Computed values

1. Ga1 In4 P3 Sb2 in R3m, No. 160: GGA-PBEsol modulus of rigidity (Hill average) 24.31 GPa, Hill Young's modulus EH 63.51 GPa, elastic stiffness c11 86.66 GPa, elastic stiffness c12 39.43 GPa, elastic stiffness c13 33.20 GPa, elastic stiffness c33 107.9 GPa
2. Al1 B1 S4 Zn1 in I-4, No. 82: SevenNet-0 (machine-learned potential) modulus of rigidity (Hill average) 25.61 GPa, Hill Young's modulus EH 66.64 GPa, elastic stiffness c11 85.17 GPa, elastic stiffness c12 35.06 GPa, elastic stiffness c13 47.38 GPa, elastic stiffness c33 73.10 GPa